DFT results

Compound  Symmetry  System  Theory  Remark  Result
amorphous In-Ga-Zn oxide (In:Ga:Zn = 1:1:4)  -  O atom (neighbours Zn at 1.89 Å (which has 3 O), Zn at 1.95 Å (4 O), Zn at 1.99 Å (4 O), Zn at 2.19 Å (4 O); 2.89 Å from the defect) at an O vacancy with one H 2.2 Å away (charge 0; as H on metal; the missing O was bonded to 4 Zn; the metals nearest to the vacant site are Zn at 1.5 Å, Zn at 2.3 Å, Zn at 2.9 Å, Zn at 3.1 Å and Zn at 3.2 Å)  r²SCAN  a learned potential made the glass; it may ionize in a larger cell; this form is never the stable one in HSE06  s contribution to the local spin moment in the PAW sphere 0.005 electrons; on-site p spin magnetisation within the PAW radius 0.038 electrons
Mo2C  Pbcn  vacancy-mediated Ga diffusion, on Mo's site, paired with a vacancy of Mo, axes a < c < b, rich limits set by the pure elements or spontaneous vacancies, ignoring other compounds  RPBE on r2SCAN geometries  the same calculation in r2SCAN missed its lab check; diffusion in real samples may be far faster  Q with thermal equilibrium vacancies (Mo-rich limit) 4.91 eV; Q with thermal equilibrium vacancies (C-rich limit) 4.63 eV
Ce-doped tetragonal ZrO2 (P42/nmc) with 6.25% of the cation sites substituted  -  clamped to the polar phase's (111) plane at +1% biaxial strain, in its own lowest orientation, one quasi-random Zr30Ce2O64 cell  HSE06 on r2SCAN+rVV10 geometries  not checked against measurements  ΔE_HOMO relative to the polar Pca2_1 film, aligned at the anions -0.19 eV; ΔE_CBM vs polar Pca21 film (anion alignment) 0.10 eV
reaction Hf(CpH)* → Hf* + CpH* on Hf/N-terminated HfN(100)  -  -  r2SCAN+rVV10//rev-vdW-DF2  this method puts whole depositions too far uphill  reaction energy E_rxn, non-interacting separate adsorbates 0.82 eV
amorphous In-Zn-O with In:Zn = 5:1  -  O atom (bonded to 3 In and 1 Zn; 3.01 Å from the defect) at interstitial H (charge -1; as a hydroxyl; nearest metals In at 2.6 Å, In at 3.0 Å, In at 3.0 Å, In at 3.3 Å and In at 3.3 Å)  LAK on r2SCAN geometries  such values missed their lab check; a learned potential made the glass; the structure isn't a minimum in HSE06; it may ionize in a larger cell; metals trap two of the electrons, and in HSE06 such forms are almost never as stable as charge +1; includes a lasting rearrangement of the glass  ¹⁷O quadrupole coupling C_Q (eQV_zz/h) 1.28 MHz
ZrCl4 adsorbed on amorphous Si3N4 with 4.3 F and 4.3 NH per nm²  -  coverage 0.86 per nm², intact  rev-vdW-DF2//r2SCAN+rVV10  not checked against measurements; one small patch, and a learned potential made the glass; the surface is metastable, as it has a lower form  E_ads (negative for stable adsorption) -0.80 eV
amorphous indium gallium zinc oxide with an atomic ratio of In:Ga:Zn = 2:3:1  -  O atom (bonded to 1 In and 2 Ga; 2.99 Å from the defect) at an O vacancy holding one H (charge +1; as H on metal; the missing O was bonded to 1 In and 2 Ga; nearest metals Ga at 1.6 Å, In at 2.5 Å, Ga at 2.8 Å, Ga at 2.8 Å and In at 3.2 Å)  LAK on r2SCAN geometries  such values missed their lab check; a learned potential made the glass; includes a lasting rearrangement of the glass  ¹⁷O quadrupole coupling C_Q (eQV_zz/h) 4.47 MHz
the reaction WF6* → WF5* + F* on Si-terminated tetragonal WSi2(112) precovered with 7.2 H per nm²  -  1.24 nm² cell  RPBE//rev-vdW-DF2  the layer rearranges into a higher form than its reference, and a lower one may exist; only an estimate, as no saddle converged; the clean surface's value is doubtful; it binds differently on the clean surface  change in transition-state energy from the clean surface, with both energies relative to the gas 0.65 eV
monoclinic ZrO2  P21/c  Be replacing Zr (Be_Zr), net spin 0 μB at charge 0 and 1 μB at charge -1, in a metastable form at charge -1  DD-r2SCAN  it has rearranged away from the named sites; the same atoms are lower as another defect; one charge is never the lowest (negative U); one vibration describes it poorly; from an extrapolated curve; such barriers missed their lab check, and real ones can be far lower  classical electron capture barrier at charge 0 from the configuration coordinate diagram 0.02 eV; Marcus-theory energy barrier to electron capture, initial charge 0 0.00 eV
single Pt adatom on 4H-SiC(0001), with one H on each top Si atom  -  -  r2SCAN+rVV10  it has partly or wholly broken a bond of the surface  nearest-neighbor H distance at the lowest-energy site 1.55 Å; perpendicular height over the clean surface's highest atom, in the most favorable site 0.54 Å; Bader charge in the ground-state adsorption site -0.65 e; abs(m_s) of the adatom from Hirshfeld partitioning, lowest-energy adsorption site 0.00 μ_B
amorphous-phase GeSe2  -  one N2 molecule  PBE0-D3(BJ) on r2SCAN+rVV10 geometries  not checked against measurements; a learned potential made the glass; in some cells counted from a lower form of the glass, or the top is approximate, as no saddle converged  5-cell median of the bottleneck energy on the easiest diffusion path through the glass, relative to the most stable site 0.83 eV
Ni segregated to the Rh(111)/Ru(0001) coherent interface  -  one solute atom per 0.75 nm², matched at 1:1 surface cells, rotated by 0°, Ru strained by -0.6% and -0.6%  r²SCAN  this method missed its lab check; an idealized interface, with no sites tried inside the Ru; the host has moments that may be an artifact; the conductor would break within itself first  Rice-Wang change in work of separation per solute atom, solute on the Ru fracture surface (negative if embrittling) 0.55 eV; work of separation with solute minus that without, per area (solute on the Ru side of the fracture) 0.12 J m-2
atomic O overlayer on the mixed Co–Si-terminated (110) facet of CoSi2  -  9.9 O atoms/nm²  r2SCAN+rVV10 on rescaled rev-vdW-DF2 geometries  the same calculation in rev-vdW-DF2 missed its lab check on pure metals  mean E_ads per O from H2O(g) with release of H2(g), negative for exothermic adsorption -1.38 eV
2H-MoSe2 (P63/mmc) with Os on 4.17% of the Mo sites (6.7×10²⁰ cm⁻³)  -  bulk layered crystal, periodic array of neutral dopants, at the undoped r2SCAN+rVV10 lattice, site symmetry mm2, no spin-orbit coupling  r2SCAN on r2SCAN+rVV10 geometries  not checked against measurements  computed energy gap of the pure host crystal 0.998 eV
ordered Hf0.5Zr0.5O2  Pc  pair made of a H interstitial defect and W replacing Hf (H_i–W_Hf), polar orthorhombic phase, Hf and Zr in alternate (001) planes, charge -2, spin 1/2, about C1 symmetry, nucleus: Zr with 7 O at 2.03 to 2.35 Å, 3.76 Å from the atom with the most spin  PBEsol on HSE06 geometries  -  spin density integrated over the atom's Voronoi cell 0.006 electrons
gaseous Ru(SiCl2CH3)Cp(CO)2  -  -  ωB97X-D3(BJ)  -  electric dipole moment 4.06 D
amorphous indium gallium zinc oxide with an atomic ratio of In:Ga:Zn = 5:1:6  -  Zn atom (bonded to 3 O; to 4 O without the defect; 1.68 Å from the defect) at an O vacancy (charge 0; the missing O was bonded to 4 Zn; nearest metals Zn at 1.6 Å, Zn at 1.6 Å, Zn at 1.7 Å, Zn at 2.1 Å and Ga at 3.5 Å)  r²SCAN  not checked against measurements; a learned potential made the glass; with the core hole its sign may differ  initial-state contribution to the Zn 1s binding energy shift from the average over Zn atoms in the defect-free film 0.64 eV; initial-state ΔBE(Zn 1s) vs. the same atom without the defect 0.81 eV
InF3(01-12) slab  -  ligand transfer F* + Al(C2H5)3 → C2H5* + AlF(C2H5)2, which hands C2H5 to a top In atom (originally bonded to 6 F), 1.17 nm² cell  ωB97M-V//r2SCAN+rVV10  not checked against measurements  E_ads before reaction (negative = bound) -2.25 eV; energy change of reaction, separated reactants to products after desorption -0.57 eV; reaction energy before product desorption, relative to the separated reactants -2.21 eV; reaction energy of the product desorption step 1.63 eV; E_rxn for the most stable form of the surface found, isolated reactants to isolated products -0.71 eV
reaction Al(N(CH3)2)3* → Al(N(CH3)2)2* + N(CH3)2* on Al/Ni-terminated NiAl(110) precovered with 2.4 acac per nm²  -  1.64 nm² cell, acac: acetylacetonate  harmonic transition-state theory on RPBE//rev-vdW-DF2  may be too fast, as any rise to the separated fragments isn't counted  log10 of the reactive sticking probability at 300 °C, assuming no blocking by the layer -49.0
the reaction Ti(CH3)Cl3* → Ti(CH3)Cl2* + Cl* on Al-terminated γ-TiAl(110) precovered with 17.5 Al per nm²  -  1.37 nm² cell  RPBE//rev-vdW-DF2  DFT didn't follow the whole path; it binds differently on the clean surface  change in transition-state energy from the clean surface, with both energies relative to the gas 1.09 eV
initially clean Au(111) after adsorption of 10.3 Cl atoms per nm²  -  0.87 nm² cell  r2SCAN+rVV10  a rebuilt layer, which a real surface needn't reach; this method missed its lab check on level shifts  Φ 7.21 eV; work function shift with respect to the unmodified surface 1.94 eV
TaN  P-62m  vacancy-mediated La diffusion, on Ta's site, paired with a vacancy of Ta, rich limits set by the pure elements or spontaneous vacancies, ignoring other compounds  optB86b-vdW on r2SCAN geometries  the same calculation in r2SCAN missed its lab check; may not be converged with the cell's size; a structure wasn't relaxed in its final electronic state; diffusion in real samples may be far faster  Q with thermal equilibrium vacancies (Ta-rich limit) 7.57 eV; Q with thermal equilibrium vacancies (N-rich limit) 4.89 eV
amorphous indium gallium zinc oxide with an atomic ratio of In:Ga:Zn = 1:1:2  -  Ga atom (bonded to 4 O; 3.57 Å from the defect) at an O vacancy (charge 0; the missing O was bonded to 2 Ga and 1 Zn; nearest metals Ga at 1.5 Å, Ga at 1.7 Å, Zn at 2.0 Å, Zn at 3.5 Å and Ga at 3.6 Å)  r²SCAN  not checked against measurements; a learned potential made the glass; with the core hole its sign may differ  initial-state contribution to the Ga 1s binding energy shift from the average over Ga atoms in the defect-free film 0.15 eV; initial-state ΔBE(Ga 1s) vs. the same atom without the defect -0.05 eV
the aqueous oxidation of the Ge-Ge bond of GeH(GeH3)(SiH3)-GeH3 (a cluster model of SiGe) by H2O2  -  3 further explicit waters, etchant at 1 mol/L, one-step oxidation  LC-ωPBE-D3(BJ)/SMD//B3LYP-D4  this method missed its lab check  Gibbs energy barrier ΔG‡ from separated reactants, Ge-Ge and O-O rupture with 2 Ge-O bonds formed, 25 °C 197.5 kJ/mol